Computed values

According to r²SCAN molecular dynamics, one impact of a neutral 5 eV Cl atom on monolayer of WS2 (incident along the normal, on a line that passes 0.49 Å from S at the top and 1.42 Å from W 1.6 Å below the top, slab at 0 K, depths below the host's highest atom, negative above it) (remark: one trajectory, not a mean) has a kinetic energy (KE) of the substrate atoms at a simulation time of 1.3 fs of 0.00 eV, a kinetic energy (KE) of the substrate atoms at a simulation time of 13 fs of 0.00 eV, a kinetic energy (KE) of the substrate atoms at a simulation time of 24.4 fs of 0.00 eV, a kinetic energy (KE) of the substrate atoms at a simulation time of 36.1 fs of 0.10 eV, a kinetic energy (KE) of the substrate atoms at a simulation time of 44.6 fs of 1.26 eV and a kinetic energy (KE) of the substrate atoms at a simulation time of 70.2 fs of 1.87 eV.

According to TASK, Ga_Al near the Al₂O₃/Al₀.₂₅Ga₀.₇₅N(0001) interface (Al₀.₂₅Ga₀.₇₅N(0001)/a-Al₂O₃, Ga face, interface 1, 1.7 Å into a-Al₂O₃, site coordinated by 5 O) (remark: one site in one model; one charge is only metastable; the same calculation in HSE06 missed its lab check) has a 0/-1 CTL relative to the Al₀.₂₅Ga₀.₇₅N VBM of 4.57 eV and a 0/-2 CTL relative to the Al₀.₂₅Ga₀.₇₅N VBM of 3.95 eV.

According to r2SCAN, chromium on the gallium site at the undissociated screw dislocation in GaAs (gallium arsenide) (space group F4̄3m) (Burgers vector 1/2⟨110⟩, line along ⟨110⟩, core structure: glide set, reconstructed with a double period, one defect per 16.0 Å of line) (remark: not checked against measurements) has a core-site defect level (0/-1) above bulk E_v of 0.38 eV, a bulk defect level (+1/0) above E_v of 0.17 eV and a bulk defect level (0/-1) above E_v of 0.65 eV.

According to one-shot HSE06 on r²SCAN+rVV10 orbitals and geometries, a freestanding GaN thin film with (101̄0) orientation and 6 cation layers derived from the wurtzite structure (P63mc) (2x1 slab supercell without adsorbates) (remark: not checked against measurements; the k-mesh can miss a band edge) has an electron affinity from the bulk CBM, averaged over both surfaces of 3.44 eV.

At the HSE06 level, B on N's site in BN (space group F-43m) (charge +3, spin 1/2, about C1 symmetry, nucleus: N with 4 B at 1.48 to 1.58 Å, 2.69 Å from the atom with the most spin) (remark: this charge is never the stable one) shows a ¹⁴N principal hyperfine coupling constant (smallest in magnitude) of 2.37 MHz, an intermediate-magnitude principal value of the ¹⁴N hyperfine tensor of 2.40 MHz, a ¹⁴N HFC tensor principal value of greatest magnitude of 8.62 MHz and a core-polarization contribution to the ¹⁴N isotropic hyperfine coupling constant of -1.72 MHz.

At the r2SCAN level, a Ga atom (bonded to 5 O; 3.64 Å from the defect) at interstitial H (charge -1; as H on metal; nearest metals Ga at 1.6 Å, Zn at 2.1 Å, Zn at 2.8 Å, Ga at 2.9 Å and Zn at 3.5 Å) in amorphous Ga-Zn oxide (Ga:Zn = 2:1) (remark: such values missed their lab check; a learned potential made the glass; usually not the lowest form at this charge; includes a lasting rearrangement of the glass) shows a nuclear quadrupole coupling constant C_Q of ⁷¹Ga of 24.8 MHz and an electric field gradient asymmetry parameter of 0.07.

According to r²SCAN-D4//ωB97X-D3(BJ), the gas-phase silylation Pt(CH3)3Cp + SiH4 → Pt(SiH3)(CH3)2Cp + CH4 (remark: not checked against measurements; part of the path wasn't followed, so the barrier may be higher; a lower saddle may exist; one step's saddle wasn't found in DFT) has an enthalpy change at 298 K from the separated reactants to the singlet activated complex of step 1 of 2 of 111.9 kJ/mol.

According to B3LYP-D4/C-PCM, the third transition state in the aqueous cleavage of the Si-O bond of Si(OSiH3)(OH)2-OSiH3 (a cluster model of SiO2) by HF2⁻ (2 further explicit waters, etchant at 1 mol/L, associative path; at this point: Si-O breaks) has a Si–O_LG distance (LG: leaving group) of 2.184 Å and an absolute value of the imaginary frequency of 92 cm⁻¹.

At the r²SCAN ΔSCF on HSE06 geometries level, a Si atom (bonded to 3 C at 1.89 to 1.95 Å and 1 Si at 2.46 Å; 1.8 Å from the defect's centre; 6.7 Å into the 4H-SiC from the interface) at a C vacancy (charge -2; 6.9 Å into the 4H-SiC from the interface) in a stack of SiO₂ film on (112̄0)-oriented 4H-SiC (remark: atoms' shifts narrowly missed their lab check; one small model of the interface; the frozen core made Si's shifts 12% too large in test molecules) shows a Si 2p core-level shift (CLS) referenced to the average binding energy inside the 4H-SiC with the defect absent of -1.79 eV.

At the PBE0-D3(BJ)//ωB97X-D3(BJ) level, the gas-phase ligand exchange Ti(CH3)2Cp2 + Si2H6 → TiH(CH3)Cp2 + CH3SiH2SiH3 (remark: not checked against measurements) shows an activation enthalpy at 298 K relative to the separated reactants on the singlet surface of 104.7 kJ/mol.

At the DD-PBE0 on HSE06 geometries level, Ca on Al's site next to interstitial Cu in alpha-Al2O3 (space group R-3c) (charge -1, spin 1/2, about C3 symmetry, nucleus: O with 3 Al at 1.79 to 1.88 Å and 1 Cu at 2.10 Å, 2.46 Å from the atom with the most spin, mean of 3 alike) (remark: this charge is never the stable one) shows an isotropic ¹⁷O hyperfine constant A_iso of -166 MHz, an A_dip(¹⁷O) (A∥ = A_iso + 2A_dip) of -14.5 MHz and a site spin magnetisation (Voronoi-cell integration) of 0.102 electrons.

According to r²SCAN on HSE06 geometries, a complex of a sodium interstitial and germanium at the silicon position (Naᵢ–Ge_Si) in alpha-quartz O₂Si (space group P3₂21) (charge 0, spin 1/2, about C1 symmetry, nucleus: O with 1 Si at 1.60 Å, 1 Ge at 1.91 Å and 1 Na at 2.41 Å, 1.91 Å from the atom with the most spin) (remark: this charge is never the stable one; in a test radical the isotropic part was over 25% off the all-electron value) has an isotropic ¹⁷O hyperfine constant A_iso of -131 MHz and an A_dip(¹⁷O) (A∥ = A_iso + 2A_dip) of -29.1 MHz.

At the harmonic transition-state theory on RPBE//rev-vdW-DF2 level, the reaction (CH₃)₂NNH₂* → N(CH₃)₂* + NH₂* on Rh(111) precovered with 1.9 (Cp) per nm² (slab cell with a surface area of 1.57 nm²) (remark: any barrier to entering the layer is left out; may be too fast, as any rise to the separated fragments isn't counted) shows a log10 of the reactive sticking probability at 300 °C, assuming no blocking by the layer of -9.5.

At the r²SCAN+rVV10 level, a free-standing (101) film of 6 cation layers cut from anatase (I41/amd) TiO2 (2×1 cell, bare, doped with 2 La for Ti and 1 O vacancy per 39 Å² cell, dopants in the second cation layer) (remark: not checked against measurements) shows a solution energy (taking up hexagonal La2O3 and giving off rutile TiO2) of 0.439 eV per La and a doping-induced shift of the dopant-side vacuum level relative to the far-side vacuum level of -0.33 eV.

At the HSE06 level, Ca on Al's site next to Ti on Al's site in wurtzite AlN (space group P63mc) (charge -1, spin 1/2, about Cs symmetry, nucleus: N with 2 Al at 1.84 Å, 1 Ti at 1.90 Å and 1 Ca at 2.26 Å, 1.9 Å from the atom with the most spin) shows a ¹⁴N principal hyperfine coupling constant (smallest in magnitude) of -2.90 MHz, an intermediate-magnitude principal value of the ¹⁴N hyperfine tensor of -3.36 MHz, a ¹⁴N HFC tensor principal value of greatest magnitude of -5.25 MHz and a core-polarization contribution to the ¹⁴N isotropic hyperfine coupling constant of 0.94 MHz.

According to HISS, a complex of a single vacancy and magnesium on a lattice site (V_C–Mg_C) in diamond (C) (spin state with total moment 0 μB for defect charge 0 and 1 μB for defect charge -1, metastable form of the defect at charge -1) (remark: may be a broken-symmetry spin state; such values missed their lab check) has an emission linewidth at 0 K for electron capture by the 0 charge state of 0.30 eV and a full width at half maximum of the emission band at 0 K for hole capture at charge -1 of 0.30 eV.

According to r2SCAN, a Ga atom (neighbours O at 1.84, 1.88, 1.93, 1.94 and 2.17 Å; nearest metal Zn at 2.90 Å; 2.62 Å from the defect) at interstitial H (charge +1; as a hydroxyl; nearest metals Zn at 2.5 Å, Ga at 2.5 Å, Ga at 2.6 Å, Zn at 2.6 Å and Ga at 2.7 Å) in amorphous indium gallium zinc oxide with an atomic ratio of In:Ga:Zn = 1:4:1 (remark: such values missed their lab check; a learned potential made the glass; the sign means little, as η is near 1) has a nuclear quadrupole coupling constant C_Q of ⁷¹Ga of 14.3 MHz and an electric field gradient asymmetry parameter of 0.97.

According to r²SCAN+rVV10 + harmonic transition-state theory on rescaled rev-vdW-DF2 geometries and vibrations, outward migration of nitrogen at Ru(101̄0) (4.3 nitrogen adatoms per square nanometer (3 per cell), all left on the surface but the most weakly bound, which reaches its best buried site no deeper than 2.15 Å from its best site 2.15 to 4.3 Å down) (remark: not checked against measurements) has a log₁₀[k(200 °C)/s⁻¹] of -1.8, a log₁₀[k(300 °C)/s⁻¹] of 0.8 and a log₁₀[k(400 °C)/s⁻¹] of 2.6.

At the HSE06 level, an In vacancy near the interface of Al2O3 on As-terminated In0.5Ga0.5As(001) (8.4 Å into the In0.5Ga0.5As from interface 2, the lower As-terminated (001) face of In0.5Ga0.5As against Al2O3, at a site bonded to 4 As) (remark: one site in one model; one charge is only metastable; the defect moves or rebonds away from this site; not converged with the cell's size; this method missed its lab check) shows a (+1/0) charge transition level above the a-Al₂O₃ VBM of 4.33 eV and a depth of the (+1/0) defect level below the conduction band edge of amorphous Al₂O₃ of 1.11 eV.

According to rev-vdW-DF2, the reaction Si2H6* → 2 SiH3* on Ni-terminated δ-Ni2Si(100) (axes b < a < c) precovered with 5.7 Cl per nm² (slab cell with a surface area of 1.05 nm²) (remark: not checked against measurements; the layer rearranges into a higher form than its reference, and a lower one may exist; it may split as it lands) has a reaction energy relative to isolated adsorbed species, without coadsorbate interactions of -1.20 eV.

According to HSE06 ΔSCF, a Zr atom (bonded to 6 O at 2.04 to 2.31 Å; 3.6 Å from the defect's centre; 3.6 Å into the amorphous ZrO2 from the interface) at an O vacancy (charge +2; 4.2 Å into the amorphous ZrO2 from the interface) in a stack of amorphous ZrO₂ on an amorphous Al₂O₃ substrate (remark: atoms' shifts narrowly missed their lab check; one small model of the interface; includes a wider rearrangement of the stack; atoms move off their sites) has a Zr 3d BE shift vs. the same atom without the defect of 0.36 eV.

At the r²SCAN+rVV10 level, non-polar orthorhombic (Pbcn) HfO2 with uncompensated vacancies on 3.12% of the O sites (clamped to the polar phase's (111) plane at +2% biaxial strain, in its own lowest orientation, Hf32O62 cell) (remark: not checked against measurements) shows a smallest pseudocubic lattice constant of 4.994 Å, an intermediate axis length of the pseudocubic unit cell of 5.163 Å and a longest edge of the pseudocubic cell of 5.515 Å.

At the harmonic transition-state theory on rev-vdW-DF2 level, the reaction CF2O* → CFO* + F* on Pt(111) (remark: this method missed its lab check on barriers) shows a lg(k_fwd/s⁻¹) at 200 °C of 7.2, a lg(k_fwd/s⁻¹) at 300 °C of 7.7, a lg(k_fwd/s⁻¹) at 400 °C of 8.1, a base-10 logarithm of the per-site reverse rate constant in s⁻¹ at 300 °C and unit coverages of 7.9 and a log10 of the fraction of gas-phase collisions with the surface that lead to reaction at 300 °C of -5.7.

According to r²SCAN + Kubo-Greenwood on PBEsol geometries, randomly placed Ga atoms on Si sites in NiSi (space group Pnma) (12.0 per 100 lattice sites, or 24% of the Si sites, atoms at rest, averaged over directions) (remark: the extrapolation to zero broadening is over 20% unsure; a cell changed shape, which a film might not allow) has an electrical resistivity in the T → 0 limit of 12.6 μΩ cm and a concentration-normalised residual resistivity of the defects of 1.1 μΩ cm per % of sites.

According to optB88-vdW//rev-vdW-DF2, the reaction AlCl* → Al* + Cl* on Al/Rh-terminated RhAl(110) precovered with 5.9 Cl per nm² (slab cell with a surface area of 1.01 nm²) (remark: this method puts whole depositions too far uphill; an adsorbed state may be short-lived) has a reaction energy relative to isolated adsorbed species, without coadsorbate interactions of 1.30 eV.

At the ωB97X-D3(BJ) level, gaseous ScCl3(NMe3)⁻ (doublet, anion of: trichloro(trimethylamine)scandium) shows a shortest center-to-ligand Sc-Cl distance of 2.435 Å, a center-to-ligand d_max(Sc–Cl) of 2.473 Å, a Sc-N internuclear distance of 2.418 Å, a smallest Cl–Sc–Cl bond angle of 113 °, a widest Cl–Sc–Cl angle of 128 ° and a smallest angle between Sc–Cl and Sc–N bonds at the same Sc atom of 87 °.

At the r²SCAN on HSE06 geometries level, osmium at the titanium position (Os_Ti) in tetragonal O₃SrTi (charge +1, spin 3/2, about C1 symmetry, nucleus: O with 1 Os at 1.95 Å, 1 Ti at 2.00 Å and 2 Sr at 2.69 to 2.78 Å, 1.95 Å from the atom with the most spin) (remark: some of the distortion may be the host's own) shows a quadrupolar coupling constant χ of oxygen-17 of -3.74 MHz and a site spin magnetisation (Voronoi-cell integration) of 0.141 electrons.

According to rev-vdW-DF2, RhF6 adsorbed on Si-terminated MnP-type RhSi(011) (axes b < a < c) precovered with 3.8 N(CH3)2 per nm² (slab cell with a surface area of 1.58 nm²) (remark: the layer rearranges into a higher form than its reference, and a lower one may exist) has a shortest F–Si bond length between adsorbate and surface of 1.69 Å, a shortest F–Rh bond length between adsorbate and surface of 2.26 Å and a maximum Rh-F bond length within the adsorbate of 2.21 Å.

At the r2SCAN level, a Zn atom (neighbours O at 1.87, 1.90 and 2.05 Å; nearest metal In at 2.78 Å; 2.41 Å from the defect) at an O vacancy holding one H (charge 0; as H on metal; the missing O was bonded to 1 In, 1 Ga and 2 Zn; nearest metals In at 1.6 Å, Zn at 2.3 Å, Zn at 2.4 Å, Ga at 2.4 Å and Ga at 3.5 Å) in amorphous indium gallium zinc oxide with an atomic ratio of In:Ga:Zn = 1:1:2 (remark: not checked against measurements; a learned potential made the glass; the isotropic part lacks core polarization; this form is never the stable one in HSE06) shows a ⁶⁷Zn isotropic hf coupling of 91.0 MHz, a principal ⁶⁷Zn hyperfine coupling constant of smallest magnitude of 80.0 MHz, a principal value of A(⁶⁷Zn) with the second-largest magnitude of 87.0 MHz and a largest-magnitude principal component of the zinc-67 hyperfine interaction of 106 MHz.

According to r2SCAN, B-substituted diamond (Fd-3m, B/(B+C) = 3.12%, B content 5.5×10²¹ cm⁻³) (periodically doped with neutral impurities, r2SCAN cell parameters from before doping, excluding SOC) (remark: not checked against measurements) has a ratio of free-hole concentration to dopant concentration of 1.

According to r2SCAN, Ta on Nb's site in NbN (space group P-6m2) (remark: not checked against measurements) has a solution energy of Ta relative to bulk Ta and bulk Nb of -0.02 eV.

At the HSE06 on r²SCAN geometries level, an O atom (bonded to 2 Ga and 2 Zn; 3.61 Å from the defect) at an O vacancy holding two H (charge +2; as one H on metal and a hydroxyl; the missing O was bonded to 1 Ga and 3 Zn; nearest metals Ga at 1.7 Å, Zn at 2.3 Å, Zn at 2.8 Å, Zn at 3.0 Å and Zn at 3.4 Å) in a-Ga-Zn-O (cation ratio Ga:Zn = 1:2) (remark: such values missed their lab check; a learned potential made the glass) shows a C_Q(¹⁷O) of 1.52 MHz.